Calculated properties

[r²SCAN on HSE06 geometries] α-Al2O3 (R-3c), Cl–Y complex (Cl_O–Y_Al), charge 0, spin 1/2, about C1 symmetry, nucleus: Al with 6 O at 1.83 to 2.02 Å, 2.89 Å from the atom with the most spin (remark: this charge is never the stable one; the isotropic part lacks core polarization): isotropic ²⁷Al HFCC = 30.2 MHz, b(²⁷Al) = (A_∥ − A_iso)/2 = 0.27 MHz
[r²SCAN on HSE06 geometries] wurtzite AlN (P63mc), B on Al's site next to a vacancy of N, charge +2, spin 1/2, about Cs symmetry, nucleus: Al with 4 N at 1.88 to 1.91 Å, 3.0 Å from the atom with the most spin, mean of 2 alike (remark: the isotropic part lacks core polarization): isotropic ²⁷Al HFCC = 12.3 MHz, b(²⁷Al) = (A_∥ − A_iso)/2 = 0.93 MHz